{"formula": "boundary diffusion of Au in fcc Cu along the Σ11 (113)[1-10] symmetric tilt boundary", "xc": "r2SCAN", "remark": "this method missed its lab check", "energy of the substitutional Au above the most stable state of Au there [eV]": 0.00, "energy of the pair of substitutional Au and a vacancy on Cu sites above the most stable state of Au there [eV]": 0.81}